DFT results

With r²SCAN+rVV10, we obtain for Cs2YNi4Ge4 (I4/mmm) an atomic volume of 25 Å³ per atom.